With rev-vdW-DF2, we obtain for strontium selenite (SrSeO3) in P21/m, no. 11 a ΔEf of -2.02 eV/atom. Experimentally, SrSeO3 (phase not stated) has a formation enthalpy of -2.172 eV/atom (298 K). Calculations on a (015) slab of Ni2Ru in Immm, no. 71 with r2SCAN yield a surface formation energy of 2.38 J/m2. Calculations on Ag2AsKO4 in I-42m, no. 121 with HSE06 yield a calculated bandgap energy of 1.74 eV. Calculations on FeMoO7V in P-1, no. 2 with r2SCAN+U yield a D_calc of 3.63 g/cm³ and a signed distance to the hull of all other phases (positive above) of 7 meV/atom. With r2SCAN, we obtain for CuHf2Pd3 in P4mm, no. 99 an intrinsic resistivity at 300 K of 10.2 uOhm cm. With HSE06, we obtain for O6Se2Ti in P21/c, no. 14 a calculated bandgap energy of 4.04 eV. With r2SCAN, we obtain for NbOSc3 in Pm-3m, no. 221 a largest atom-resolved magnetic moment of 0.60 μB, a magnetic polarization J of 0.14 T, a modulus of the electron spin polarization P(EF) of 45 % and a lowest energy among non-FM spin configurations, referenced to FM of 25 meV per magnetic atom. With r2SCAN+U, we obtain for rutile manganese(II) fluoride in P42/mnm, no. 136 a ΔEf of -2.95 eV/atom. As measured, MnF2 (P42/mnm) has a formation enthalpy of -803 kJ/mol (298 K). With Boltzmann equation in r2SCAN, we obtain for ordered In0.5Al0.5N in Pmc21, no. 26 a ratio of coherence conductivity κc to total lattice thermal conductivity κL at 300 K (BTE with the r2SCAN functional) of 0.08 %, a ratio of largest to smallest principal lattice thermal conductivity at 300 K from the phonon Boltzmann equation at the r²SCAN level of 1.56, a smallest principal value of the lattice thermal conductivity tensor at 300 K from the Boltzmann transport equation with r²SCAN of 62.57 W/m-K, a ⟨Γ/ω⟩ (phonon BTE, r2SCAN, 300 K) of 0.38 % and an orientationally averaged κ_lat at 300 K from r2SCAN of 75.29 W/m-K. With Boltzmann equation in r2SCAN+rVV10, with Cl's mass set to 126.9, we obtain for Bi2ClLaO4 in P4/mmm, no. 123 (temperature: 300, mass of: Cl, mass: 126.9) a coherence fraction κC/(κP + κC) at 300 K from r2SCAN BTE calculations with one element's mass modified of 3.79 %, a relative weight of four-phonon processes in the scattering of heat-conducting phonons at 300 K after changing the mass of one atomic species (r2SCAN Boltzmann transport) of 13.3 %, a phonon mean free path at 50% cumulative lattice thermal conductivity at 300 K (BTE, r2SCAN, one element's mass changed) of 13.7 nm, a lattice thermal conductivity along the a axis at 300 K from the Boltzmann transport equation in r2SCAN with the atomic mass of one element changed of 7.38 W/m-K, a r2SCAN lattice thermal conductivity κ_lat in the b direction at 300 K from the Boltzmann transport equation with one element's mass altered of 7.38 W/m-K and a κL along c at 300 K (r2SCAN BTE, mass of one atomic species changed) of 1.66 W/m-K. Calculations on ordered CdSn0.5Ge0.5P2 in I-4, no. 82 with r2SCAN+rVV10 yield a D_calc of 4.73 g/cm³, a signed distance to the hull of all other phases (positive above) of 4 meV/atom and a crystal binding energy relative to isolated atoms of 3.20 eV/atom. Calculations on C2Hf3O in C2/m, no. 12 with r2SCAN yield a compression modulus of 231 GPa.